Task: estimate the SevenNet-0 (machine-learned potential) result for WMoN2 [P3m1].
Answer: bulk modulus 283 GPa

Task: estimate the DFT-PBEsol result for SnSi2Ge3 [Cm].
Answer: bulk modulus 71 GPa

Q: What does PET-OMAD-S (machine-learned potential) give for trigonal AuCuSnBi [P3m1]?
A: The bulk modulus is 80 GPa.

Q: What does PET-OMat-S+D3(BJ) (machine-learned potential) give for triclinic AlGa2As2Sb [P1]?
A: The bulk modulus is 62 GPa.

Q: What does DFT-PBEsol give for CdHgZn3S5 [R3m]?
A: The bulk modulus is 69 GPa.

Q: What does PET-OMat-S (machine-learned potential) give for Ti3VO8 [C2/m]?
A: The bulk modulus is 207 GPa.

Q: What does PET-OMAD-S (machine-learned potential) give for Al7InP3As2Sb3 [Pm]?
A: The bulk modulus is 62 GPa.

Q: What does PET-OMat-S (machine-learned potential) give for trigonal NbVC [P3m1]?
A: The bulk modulus is 207 GPa.

Task: estimate the PBE+D3(BJ) result for monoclinic In3GaSe4 [Pm].
Answer: bulk modulus 28 GPa

Q: What does DFT-PBE give for rhombohedral InGaAsBi [R3m]?
A: The bulk modulus is 42 GPa.

Task: estimate the DFT-PBE result for rhombohedral TiTa2NbC4 [R3m].
Answer: bulk modulus 297 GPa

Task: estimate the PET-OMat-S (machine-learned potential) result for rhombohedral Zr5C2N3 [R-3m].
Answer: bulk modulus 229 GPa

Experimentally, CdS (P63mc) has a bulk modulus of 61.5 GPa.
Task: estimate the r²SCAN+D3(BJ) result for zinc-blende CdS [F-43m].
Answer: bulk modulus 64 GPa

Q: What does MACE-MPA-0+D3(BJ) (machine-learned potential) give for cubic B4PN3 [P-43m]?
A: The bulk modulus is 219 GPa.

Q: What does MACE-MPA-0+D3(BJ) (machine-learned potential) give for rhombohedral Hf2N2ClBr [R3m]?
A: The bulk modulus is 53 GPa.

Q: What does PET-OMat-S (machine-learned potential) give for monoclinic Ag2Ni3Sn2 [C2/m]?
A: The bulk modulus is 86 GPa.

Q: What does SevenNet-l3i5 (machine-learned potential) give for monoclinic Mg2Hg3ZnTe6 [Cm]?
A: The bulk modulus is 35 GPa.

Task: estimate the DFT (LDA) result for cubic Li3Mg [Fm-3m].
Answer: bulk modulus 21 GPa

Q: What does GFN1-xTB (tight binding) give for Si6SnGe5 [P31m]?
A: The bulk modulus is 77 GPa.

Task: estimate the PET-OMAD-S+D3(BJ) (machine-learned potential) result for In6As3SbP2 [P31m].
Answer: bulk modulus 59 GPa

Q: What does PET-OMat-S (machine-learned potential) give for Ni2GaSb [Pmn21]?
A: The bulk modulus is 99 GPa.

Q: What does PET-OMat-S (machine-learned potential) give for tetragonal BeZn4Se5 [I-4m2]?
A: The bulk modulus is 59 GPa.

Q: What does PET-OMAD-S (machine-learned potential) give for trigonal In3Al2GaN6 [P31m]?
A: The bulk modulus is 156 GPa.

Q: What does PET-MAD-S 1.6+D3(BJ) (machine-learned potential) give for monoclinic ScAlB2N4 [Pm]?
A: The bulk modulus is 217 GPa.